DFT results

[harmonic transition-state theory on r2SCAN+rVV10//rev-vdW-DF2] reaction Ni(CH2CHCH2)(Cp)* → Ni(CH2CCH2)(Cp)* + H* on Ni-terminated δ-Ni2Si(100) (axes b < a < c) precovered with 5.7 CH3 per nm², slab area 1.05 × 10⁻¹⁴ cm² per cell (remark: the same calculation in rev-vdW-DF2 missed its lab check on clean surfaces' barriers; the layer rearranges into a higher form than its reference, and a lower one may exist; may be too fast, as any rise to the separated fragments isn't counted): log10 of the forward rate constant in s⁻¹ (200 °C) = 5.3, log10 of the forward rate constant in s⁻¹ (300 °C) = 6.6, log10 of the forward rate constant in s⁻¹ (400 °C) = 7.6
[harmonic transition-state theory on r2SCAN+rVV10//rev-vdW-DF2] the reaction Al(C2H5)3* → Al(C2H5)2* + C2H5* on Al/Sc-terminated Al3Sc(111) precovered with 3.4 N(CH3)2 per nm², 1.16 nm² cell (remark: the same calculation in rev-vdW-DF2 missed its lab check on clean surfaces' barriers; the layer rearranges into a higher form than its reference, and a lower one may exist; may be too fast, as any rise to the separated fragments isn't counted): log10 of the forward rate constant in s⁻¹ (200 °C) = 2.4, log10 of the forward rate constant in s⁻¹ (300 °C) = 3.6, log10 of the forward rate constant in s⁻¹ (400 °C) = 4.5
[harmonic transition-state theory on rev-vdW-DF2] the reaction Co(CH2CHCH2)(CO)3* → Co(CH2CHCH)(CO)3* + H* on Si-terminated CoSi2(111) precovered with 2.7 N(CH3)2 per nm², 1.49 nm² cell (remark: this method missed its lab check on clean surfaces' barriers; may be too fast, as any rise to the separated fragments isn't counted): log10 of the forward rate constant in s⁻¹ (200 °C) = 9.9, log10 of the forward rate constant in s⁻¹ (300 °C) = 10.3, log10 of the forward rate constant in s⁻¹ (400 °C) = 10.5
[harmonic transition-state theory on rev-vdW-DF2] reaction Al(Me-amd)(C2H5)* → Al(Me-amd)* + C2H5* on Al/Cu-terminated η2-CuAl(001) (axes b < c < a), Me-amd: N,N'-dimethylacetamidinate (remark: this method missed its lab check on barriers; a much lower path may exist): log10 of the forward rate constant in s⁻¹ (200 °C) = -1.8, log10 of the forward rate constant in s⁻¹ (300 °C) = 1.4, log10 of the forward rate constant in s⁻¹ (400 °C) = 3.6, log10 of the backward rate constant in s⁻¹ (300 °C, per site at unit coverages) = 6.7